At the r2SCAN+rVV10 level, a shorted FeCAP made of (111)-oriented Pca21 ZrO₂ and Ru(0001) electrodes (6 cation planes thick, hcp Ru strained to fit the film, abrupt single-domain model, polarization counted from cubic fluorite, with 1/2 O removed and 1/2 F added for each outermost cation at its top interface, polarized away from the top interface) (remark: not checked against measurements) shows an electron barrier shift ΔΦe at the upper interface (nonstoichiometric minus stoichiometric) of -0.22 eV. According to harmonic transition-state theory on RPBE//rev-vdW-DF2, H₂O* dissociation to OH* and H* on Ir(111) with 1.9 preadsorbed methylcyclopentadienyl groups per nm² (lateral cell area: 1.61 nm²) (remark: any barrier to entering the layer is left out) has a log₁₀ of the reaction probability per gas-surface collision at 300 °C, without blocking by the layer of -9.8. At the rev-vdW-DF2 level, BH₂_ads on platinum (111) (remark: some starts fell apart, so it may be short-lived) shows a minimum bond length from adsorbed-species boron to surface platinum of 2.02 Å, a minimum bond length from adsorbed-species hydrogen to surface platinum of 1.80 Å and a boron–hydrogen bond length in the adsorbate of 1.34 Å. According to rev-vdW-DF2, interstitial F in the Ru(101̄0) subsurface (F: 1.4 at./nm², strongest-binding site ≤ 2.15 Å deep) (remark: a host atom moved far off its site) has a vibrational wavenumber of F in the frozen host (lowest of its three modes) of 225 cm⁻¹, a middle of the three vibrational frequencies of F (host atoms fixed) of 227 cm⁻¹ and a ν_max(F) (highest of 3 modes, fixed host) of 404 cm⁻¹. According to optB86b-vdW on r2SCAN geometries, Fe on Si's site in Ni3Si in Pm-3m (rich limits set by the pure elements or spontaneous vacancies, ignoring other compounds) (remark: not checked against measurements) has a Fe impurity formation energy in the Ni-rich limit, referenced to bulk Fe of 0.10 eV and a Fe impurity formation energy in the Si-rich limit, referenced to bulk Fe of 1.90 eV. At the r²SCAN level, an O atom (bonded to 2 In and 3 Zn; 2.79 Å from the defect) at an O vacancy with one H 2.4 Å away (charge -1; as H on metal; the missing O was bonded to 1 In and 2 Zn; the metals nearest to the vacant site are Zn at 1.5 Å, Zn at 1.6 Å, In at 2.4 Å, Zn at 2.8 Å and Zn at 2.9 Å) in amorphous phase of In-Ga-Zn-O with 5:1:6 cation stoichiometry (remark: such values missed their lab check; a learned potential made the glass; it may ionize in a larger cell; metals trap two of the electrons, and in HSE06 such forms are almost never as stable as charge +1) shows an oxygen-17 quadrupolar coupling C_Q of 3.83 MHz and an electric field gradient asymmetry parameter of 0.21. At the HSE06 level, an O vacancy with 2 Al substituting for 2 neighboring Hf near the a-HfO₂/a-SiO₂ interface (1.2 Å from interface 1 on the amorphous HfO₂ side) (remark: one site in one model) shows a total spin magnetic moment (q = -1) of 1 Bohr magnetons and a highest Hirshfeld atomic spin density, on Hf, q = -1 of 0.34 Bohr magnetons. According to r2SCAN+rVV10, the removal of one surface atom as SiCl4(g) on initially bare α-quartz SiO2(0001), closed by siloxane bridges, after replacing 7.0 O per nm² by 2 Cl each (1.44 nm² cell) (remark: not checked against measurements; a rebuilt layer, which a real surface needn't reach; an upper bound) has a lowest-energy removal cost among the sites examined, any ligands taken off the surface of 0.37 eV. According to r²SCAN, the point defect Tc_Cd in zinc-blende CdTe (total magnetic moment 4 μB for q = +1 and 5 μB for q = 0) (remark: the spin is unsure; such values missed their lab check) has an accepting-mode phonon energy ħΩ for charge state +1, along the +1/0 configuration coordinate of 6 meV, an E(q = 0, Req of q = +1) − E(q = 0, Req of q = 0) of 0.27 eV, a Huang–Rhys factor S for relaxation in charge state 0 from the geometry of charge state +1 of 33, an accepting-mode phonon energy ħΩ for charge state 0, along the +1/0 configuration coordinate of 7 meV and a PL FWHM (0 K, electron capture, initial charge +1) of 0.12 eV. According to DD-PBE0 on HSE06 geometries, the Zr_Al–C_Al pair in α-Al₂O₃ (charge -1, spin 1/2, about C1 symmetry, nucleus: O with 3 Al at 1.78 to 1.92 Å and 1 Zr at 2.82 Å, 2.7 Å from the atom with the most spin) (remark: this charge is never the stable one) has an isotropic hyperfine parameter a for ¹⁷O of -3.68 MHz, an axial component of the ¹⁷O hyperfine tensor, (A∥ − A_iso)/2 of -1.50 MHz, a ¹⁷O nuclear quadrupole coupling e²Qq/h of 2.56 MHz and an atomic spin population (Voronoi partitioning) of 0.007 electrons. According to r2SCAN+rVV10 with HSE06 band edges, the point defect W_Ge in Ge₄SeS₃ in P1̄, No. 2 (ordered alloy, 3-fold S-coordinated 2i site, mean neighbor distance 2.44 Å, growth limit where the defect forms most readily, μ − μ(element) = -1.54 eV for W and 0 eV for Ge) (remark: not checked against measurements) has a formation energy with the Fermi level at midgap of 3.35 eV. At the r²SCAN level, the point defect Na_Ga in monoclinic Ga₂O₃ (6-fold O-coordinated Ga site, mean distance 2.00 Å, total magnetic moment 0 μB for q = 0 and 1 μB for q = -1) (remark: the spin is unsure; one vibration describes it poorly; such values missed their lab check) shows an accepting-mode phonon energy ħΩ for charge state 0, along the 0/-1 configuration coordinate of 77 meV and an accepting-mode phonon energy ħΩ for charge state -1, along the 0/-1 configuration coordinate of 37 meV. According to r²SCAN, Co migration by the interstitial mechanism in rhombohedral LaAlO3 in R-3c (path: the lowest for long-range travel, charge 0) (remark: rough, as the host's stress is far from linear; a rival form or path lies close; the supercell may bias an open shell's anisotropy; depends on the cell's size; not checked against measurements) has a ΔP_min, lowest principal value of the transition-state elastic dipole tensor less the orientational average of the ground-state one (P > 0 for expansion) of 0.9 eV, an intermediate principal value of the saddle-point elastic dipole tensor relative to the orientation-averaged ground state (positive = expansive) of 7.0 eV and a maximum eigenvalue of the elastic dipole difference P_saddle − ⟨Pgs⟩, with ⟨ ⟩ the average over orientations (positive = expansive) of 12.7 eV. According to rev-vdW-DF2, the TS for O penetration into the Si/Ti-terminated TiSi(210) surface (axes b < c < a, 1.0 O atoms/nm², between its most stable site on the surface and that up to 2.15 Å deep) has a z(O) − z(top atoms of clean surface) of -0.56 Å, an O–Si nearest-neighbour distance of 1.67 Å, an O–Ti nearest-neighbour distance of 1.92 Å and a Bader charge of the oxygen atom of -1.49 e. At the r2SCAN on HSE06 geometries level, the S_C–S_C pair in cubic diamond (C) (charge +1, spin 1/2, about C2h symmetry, nucleus: S with 3 C at 1.67 to 1.73 Å and 1 S at 1.70 Å, part of the defect and with the most spin, mean of 2 alike) (remark: the isotropic part lacks core polarization) shows a ³³S Fermi contact hyperfine coupling of -5.59 MHz and an anisotropic ³³S hyperfine parameter b (A∥ = a + 2b) of 8.25 MHz. At the PBEsol ΔSCF on HSE06 geometries level, a Hf atom (bonded to 6 O at 2.00 to 2.23 Å; 2.7 Å from the defect's centre; 3.3 Å into the amorphous HfO2 from the interface) at an O vacancy (charge +2; 5.1 Å into the amorphous HfO2 from the interface) in a stack of amorphous HfO2 on amorphous Al2O3 (remark: atoms' shifts narrowly missed their lab check; one small model of the interface; includes a wider rearrangement of the stack; the frozen core made Hf's shifts 21% too large in test molecules) shows an EB − ⟨EB⟩ for Hf 4f (average taken inside the amorphous HfO₂ without the defect) of 0.48 eV, an initial-state part of ΔEB(Hf 4f) w.r.t. the mean EB of interior sites in amorphous HfO₂ with the defect absent of 0.45 eV and a total minus initial-state Hf 4f BE shift, both measured from the mean line inside the amorphous HfO₂ with the defect absent of 0.03 eV. According to r2SCAN on r2SCAN+rVV10 geometries, one Kr atom in La₂Si₂O₇ (amorphous) (min.-energy site, 1 cell, d(center–nearest atom) = 2.49 Å in pristine glass, min. contact d(Kr···O) = 2.70 Å) (remark: not checked against measurements; a learned potential made the glass) has a gas insertion energy E_ins (w.r.t. the free gas, negative for binding) of 1.46 eV. According to optB88-vdW//rev-vdW-DF2, the reaction Ni(iPr-amd)2(g) + Al(C2H5)3(g) → NiAl(s) + HiPr-amd(g) + CH3CHCH2(g) + CH3CCH(g) + CH3CN(g) + 3 C2H4(g) + 3 H2(g) + 1/2 N2(g) (HiPr-amd: N,N'-diisopropylacetamidine, iPr-amd: N,N'-diisopropylacetamidinate) (remark: this method missed its lab check, putting depositions too far uphill) has a ZPE-uncorrected reaction energy (electronic energies only) of 5.03 eV, a ΔG at 200 °C with each gas at 1 bar of -2.07 eV, a ΔG at 300 °C with each gas at 1 bar of -3.32 eV and a ΔG at 400 °C with each gas at 1 bar of -4.57 eV. According to r2SCAN+rVV10//rev-vdW-DF2, Al(MeCp) adsorbed on Al-terminated D023-ZrAl3(110) (remark: the same calculation in rev-vdW-DF2 missed its lab check) has an adsorbate binding energy (negative = attractive) of -2.24 eV and a formation energy (reference species: Al(s), CH₄(g), H₂(g)) of 6.09 eV. According to PBEsol on HSE06 geometries, the Nb_Zr–F_O pair in m-ZrO₂ (charge +1, spin 1/2, on the O site with 3 Zr at a mean 2.09 Å, about C1 symmetry, nucleus: F with 2 Zr at 2.15 to 2.28 Å and 1 Nb at 2.23 Å, part of the defect, 2.23 Å from the atom with the most spin) (remark: in a test radical the isotropic part was over 25% off the all-electron value) has an a_iso(¹⁹F) of -1.94 MHz and an anisotropic ¹⁹F hyperfine constant b (A∥ = a + 2b) of 22.7 MHz. According to rev-vdW-DF2, an ordered monolayer of the alcohol C8H18O (R-OH → RO* + ½ H2, R = octyl) on bare Mo(110) substrate (Γ = 4.09 molecules nm⁻², 2/cell) (remark: this kind of calculation missed its lab check) has an adlayer thickness from the outermost atom of the uncoated surface to that of the adsorbates, disregarding hydrogen of 9.2 Å. According to r2SCAN+rVV10, the reaction Ti-O + H2S → Ti-SH + H-O of one molecule with one Ti-O bond in TiO₂ (amorphous) (at the saddle point of the reaction at a single typical 1.96 Å bond, target Ti 6-fold coordinated by O, leaving O 3-fold by Ti at 99° and 102° to the bond) (remark: a learned potential made the glass; other bonds change too; the attacked bond doesn't fully break) has a ν_imag (rest of the glass frozen) of 435 cm⁻¹, a d(Ti–O) between the attacked and leaving atoms of 2.07 Å, a distance between the attacked Ti and the S of the molecule of 2.66 Å, a r(S_mol···H_transferred) of 1.46 Å and a distance d(O–H) between the leaving and transferred atoms of 1.33 Å. According to rev-vdW-DF2 with spin-orbit coupling, the bilayer with PtSe₂ below and ZrSSe above, AbC BaC stacking, ZrSSe layered Se-Zr-S from the bottom (bottom-up stacking notation, uppercase anions, strained into a commensurate 1×1 cell) (remark: not checked against measurements) has an E_VBM − E_vac (top-side vacuum, k at 0.21 of Γ→K) of -5.632 eV, a wavefunction weight on layer 1 from the bottom at the valence band edge Ev of 84 %, a wavefunction weight on layer 2 from the bottom at the valence band edge Ev of 16 %, a conduction band edge at M with respect to the vacuum level above the slab of -5.358 eV, a proportion of the conduction-band-edge state localised in layer 1 from the bottom of 1 % and a proportion of the conduction-band-edge state localised in layer 2 from the bottom of 99 %. According to r²SCAN, an O atom (bonded to 2 In and 1 Ga; 3.05 Å from the defect) at interstitial H (charge +1; as a hydroxyl; nearest metals In at 2.5 Å, Ga at 2.6 Å, In at 2.6 Å, Ga at 2.8 Å and In at 2.8 Å) in In-Ga-O in the amorphous phase (In:Ga at. ratio 2:1) (remark: such values missed their lab check; a learned potential made the glass) has an oxygen-17 quadrupolar coupling C_Q of 4.79 MHz and an electric field gradient asymmetry parameter of 0.50.